At the GGA-PBEsol level, trigonal Mg7Pd2Ag(11-20) surface [#156] (t_film = 4.6 Å) (remark: doubtful) shows a density of states within about 0.2 eV of the Fermi energy of 0.449 states/eV per atom.